DFT results

* zinc-blende cadmium telluride, point defect Re_Cd, M_tot = 1 μ_B at q = +2, M_tot = 0 μ_B at q = +1: DD-r²SCAN transition level above valence band (+2/+1) 0.44 eV, transition level below conduction band (+2/+1) 1.36 eV